Calculated properties

Calculations on the reaction N-H* + Ta(NtBu)(NEt2)3 → N-Ta(NHtBu)(NEt2)3* (addition across a double bond) on β-Si₃N₄(0001) with respective NH₂ and NH surface densities of 6.0 and 6.0 nm⁻² (1.50 nm² surface cell) with r²SCAN+rVV10 (remark: charges from the smooth valence density) yield an AIM charge of the reacting H atom in the transition structure of 0.53 e and an AIM charge of the reacting Ta atom in the transition structure of 2.50 e.